Task: estimate the DFT-PBE result for Ga3PO7 [R3m, rhombohedral].
Answer: computed widest gap near the Fermi level 3.127 eV and computed gap between filled and empty levels 3.127 eV

Q: What does DFT-PBEsol give for a neutral Ga-on-In antisite in AlInGa2P4 [I-42m] (32-atom cell, from the pure elements)?
A: The formation energy is -0.4 eV.